First-principles data

compound; system; method; remark; result
rs-AlN with 12.5 cation% Ca and 12.5 cation% Ti; stress-free, Al36Ca6Ti6N48 SQS supercell, one configuration; r2SCAN; the same calculation in r2SCAN+rVV10 missed its lab check; energy difference from the wurtzite phase, E − E_wurtzite 292.0 meV per formula unit
pristine Ru(0001); "reaction [C2H3O2]* + RuCpEt(CO)2 → [C2H3O2]Ru(C5H5)Et(CO)* + CO (RuCpEt(CO)2 = dicarbonyl(cyclopentadienyl)(ethyl)ruthenium) at a full inhibitor layer of acetic acid (bound by AcOH → C2H3O2* + ½ H2; 7.6 per nm²), lateral cell area: 1.57 nm²"; optB88-vdW//r2SCAN+rVV10; not checked against measurements; "energy of the adsorbed products relative to the separated reactants 1.83 eV; reaction energy to the fully separated products, referenced to the separated reactants 2.01 eV"
gas-phase reaction Rh(tfac)3 → Rh(tfac)2 + tfac; tfac: trifluoroacetylacetonato; a collision-limit estimate on r2SCAN-D4//PBE0-D3(BJ); not checked against measurements; "upper-limit estimate of log10(k∞ / s⁻¹) at T = 200 °C -13.3; upper-limit estimate of log10(k∞ / s⁻¹) at T = 300 °C -7.1; upper-limit estimate of log10(k∞ / s⁻¹) at T = 400 °C -2.7"
pristine Cu(111); "reaction HfCp(NMe2)3 → C11H22HfN3* + H* (by C-H scission; HfCp(NMe2)3 = (cyclopentadienyl)tris(dimethylamido)hafnium) at a full inhibitor layer of methanesulfonic acid (bound by MeSO3H → CH3SO3* + ½ H2; 5.4 per nm²), less one molecule per cell,, lateral cell area: 1.48 nm²"; optB88-vdW//r2SCAN+rVV10; "not checked against measurements; an unconfirmed saddle; the inhibitors move aside, over an unknown barrier; the reference layer relaxed to a lower form"; "transition-state energy relative to the separated reactants -0.34 eV; activation barrier relative to the adsorbed state 0.72 eV; ΔETS, inhibited minus uninhibited surface, each at its best site 0.19 eV"
added Rh atom in a-SiO2; charge state 0, ground-state site in each structural model, averaged over models; HSE06 on r2SCAN geometries; "not checked against measurements; a learned potential made the glass"; formation energy with μ_Rh set to the energy of an isolated Rh atom -1.01 eV
amorphous AlF3; reaction Al(hfac)* + 2 F* → Al vacancy + AlF2(hfac)(g) at a top Al atom (originally bonded to 5 F), 1.39 nm² cell; ωB97M-V//r2SCAN+rVV10; "not checked against measurements; one site of one small amorphous model"; energy change on desorption of the etch product 3.72 eV
gas-phase dissociative ionization e⁻ + Ru(EtCp)(CO) → Ru(CO) + EtCp⁺ + 2 e⁻; -; PBE0-D3(BJ)//ωB97X-D3(BJ); "not checked against measurements; a ground state's spin is unsure"; thermodynamic threshold (T = 0 K) 11.31 eV
TaO(OH)3(H2O)2(aq) + H⁺ + HSO4⁻ = Ta(SO4)(OH)3(H2O)2(aq) + H2O; ligand, in any protonation state: sulfate; LC-ωPBE-D3(BJ)/SMD//B3LYP-D4 with no outer waters and a literature proton hydration energy; not checked against measurements, and ωB97M-V/SMD's mean absolute error on binding constants is 8.1 log units; log10(Keq) at T = 25 °C 9.3